First-principles data

According to derived from AMSET without the carriers' screening of phonons (r2SCAN's bands fitted to HSE06's, with spin-orbit coupling), and from the phonons' Boltzmann equation (r2SCAN+U+rVV10), rhombohedral TiGeO3 in No. 148 has a peak figure of merit with holes at 600 K for the lattice scaled from 300 K of 0.0245.